HSE06 hybrid DFT predicts that Lu2Hf2O7 (space group C2/m, monoclinic) has a lattice contribution to the a-axis thermal conductivity at room temperature (HSE06 + BTE) of 5.74 W m-1 K-1, a bb component of the lattice thermal conductivity tensor at room temperature (BTE with HSE06 force constants) of 5.35 W m-1 K-1, a lattice thermal cond. κ_latt ∥ c (T = 300 K, HSE06, Boltzmann eq.) of 5.30 W m-1 K-1, a phonon MFP at 50% of cumulative κL at room temperature from the HSE06 Boltzmann transport equation of 39.2 nm, a direction-averaged LTC in the isotopically pure limit at room temperature (phonon BTE at the HSE06 level) of 5.47 W m-1 K-1 and a four-phonon scattering rate normalized to the total rate for heat-carrying phonons at room temperature (BTE at the HSE06 level) of 12.4 %.

r2SCAN for the defects, against the other code's G0W0 band edges predicts that MgIn2N2 (space group R-3m, rhombohedral) has a p-type pinning level above the G0W0 valence band edge of 0.51 eV and an n-type pinning energy below the G0W0 conduction band minimum of -0.75 eV.

isotropic Eliashberg theory in r2SCAN gives Sc3Sb2Se (space group Immm, orthorhombic) a superconducting critical temperature Tc (isotropic Migdal–Eliashberg, r2SCAN) of 0.0 K.

r2SCAN+rVV10 predicts that chalcopyrite CuInTe2 has a r2SCAN-BTE κl ∥ a at room temperature of 8.20 W m-1 K-1, a κL along b at room temperature (r2SCAN, phonon BTE) of 8.20 W m-1 K-1, a κL along c at room temperature (r2SCAN-BTE) of 8.03 W m-1 K-1, a cutoff MFP giving half of the total lattice thermal conductivity at room temperature by the BTE with the r2SCAN meta-GGA of 139.8 nm, a lattice contribution to the thermal conductivity at room temperature (directional average, single isotope per element, r2SCAN + BTE) of 8.25 W m-1 K-1 and a four-phonon scattering fraction for heat-carrying modes at room temperature from the Boltzmann transport equation with r2SCAN of 18.6 %. When it is measured, the thermal conductivity is 4.9 W/(m K) (chalcopyrite, 300 K).

r2SCAN+U+rVV10 gives KCuO (space group I4/mmm) a net magnetization of 0.00 μ_B/atom.

r2SCAN+U gives Mn4OF6 (space group P42/nmc) a largest atom-resolved magnetic moment of 4.18 μ_B, a volume magnetization μ0M of 0.00 T and an energy of the lowest non-ferromagnetic order relative to the ferromagnetic state of -25 meV per magnetic atom.

phonons at Γ and the response to a field (r2SCAN+rVV10) gives BiSbTe3 (space group R3m, rhombohedral) a static dielectric constant εs (AMSET input) of 104.4 and an effective polar-mode energy Epo of 17 meV.

r2SCAN+rVV10 predicts that the (1-11) surface of Ta3Ni7 (space group P-1, triclinic) (no spin) has a specific surface energy of 3.12 J m⁻².

r2SCAN+rVV10 with the gap of G0W0 from r2SCAN, with independent particles gives CdInSbTe (space group R3m, rhombohedral) (gap: G0W0, wavelength: 365, period: 100, width: 30, height: 150) a Re(ñ) of the film at 365 nm of 3.27 and a k (film, λ = 365 nm) of 1.46.

r2SCAN meta-GGA gives VSbO4 (space group I41md, tetragonal) an atomic volume of 11.0 A^3/atom.

r2SCAN+U with the gap of HSE06, with independent particles gives Mn3V2O8 (space group Cmce, orthorhombic) a k (film, λ = 248 nm) of 0.93 and a Re(ñ) of the film at 248 nm of 2.60.

spin-polarised G0W0 from HSE06 gives Na2CoGeO4 (space group Pmn21, orthorhombic) (start: HSE06) an energy of the lowest unoccupied d state relative to the CBM (G0W0 on HSE06) of 2.14 eV.

r2SCAN+rVV10 predicts that the (102) surface of Hg2SnSiAs4 (space group I-4, tetragonal) has a specific surface energy of 0.65 J m⁻².

r2SCAN meta-GGA predicts that the (10-10) surface of Sc2AsSe (space group P63/mmc, hexagonal) has a specific surface energy of 0.90 J m⁻².

r2SCAN+rVV10 predicts that La2BiTe (space group R-3m) has an E_form of -1.59 eV/atom.

AMSET without the carriers' screening of phonons (r2SCAN's bands fitted to HSE06's, with spin-orbit coupling) gives Sr4TiN4 (space group P-1, triclinic) a μh (AMSET, 600 K) of 2 cm² V⁻¹ s⁻¹, an AMSET power factor S²σ at optimal hole doping at 600 K of 2.3 μW/(cm K²), a S (AMSET, p = 10¹⁹ cm⁻³, T = 600 K) of 455 μV/K, a peak p-type ZT at 600 K with an assumed lattice thermal conductivity of 0.13, a hole drift mobility along the second-best axis at T = 600 K from AMSET of 2 cm² V⁻¹ s⁻¹ and a polar optical phonon scattering rate of holes in the pure crystal at 600 K of 410.1 per ps.